Simulation summary

a bilayer of GaSe-type Ga2SSe (Se-Ga-Ga-S from the bottom) on SnS2 sliding from AbC AccA to AbC BaaB stacking, sites lettered from the bottom, anions in capitals, strained to a common lattice by r²SCAN+rVV10 (remark: not checked against measurements) → interlayer binding energy (in AbC AccA stacking) 15.52 meV/Å², sliding barrier (out of AbC AccA stacking) 17.22 meV per unit cell, sliding barrier per area (out of AbC AccA stacking) 1.484 meV/Å², sliding barrier (out of AbC BaaB stacking) 10.60 meV per unit cell
an antiparallel bilayer of WS2 sliding from AbA BaB to AbA CbC stacking, sites lettered from the bottom, anions in capitals by optB86b-vdW (remark: not checked against measurements; this method probably binds layers somewhat too strongly) → interlayer binding energy (in AbA BaB stacking) 25.09 meV/Å², sliding barrier (out of AbA BaB stacking) 22.38 meV per unit cell, sliding barrier per area (out of AbA BaB stacking) 2.574 meV/Å², sliding barrier (out of AbA CbC stacking) 4.66 meV per unit cell
5-layer stack of H-MoTe2 in AbA CaC BcB CaC AbA stacking, registry given bottom first, anions in caps by r²SCAN+rVV10 (remark: not checked against measurements) → interlayer binding energy (per interface) 21.64 meV/Å², electrostatic potential step (vacuum above minus below) 0.0 mV, out-of-plane 2D polarization (positive upward) 0.000 pC/m
a 6-layer stack of MoS2 in AbA CaC AbA BcB AbA BcB stacking, sites lettered from the bottom, anions in capitals by rev-vdW-DF2 (remark: not checked against measurements; this method probably binds layers somewhat too strongly) → interlayer binding energy (per interface) 22.66 meV/Å²